DFT results

HSE06 hybrid DFT gives CaMg3C8 (space group Immm) (remark: doubtful: it includes the strain energy of another functional's geometry) a MgC2–CaC2 mixing energy (P42/mnm endmembers as reference) of 33.54 meV per atom.

r2SCAN meta-GGA predicts that CaMgC4 (space group Cmmm) (remark: doubtful: the cell and its end members may not have kept one structure) has a MgC2–CaC2 mixing energy (P42/mnm endmembers as reference) of 8.445 meV per atom.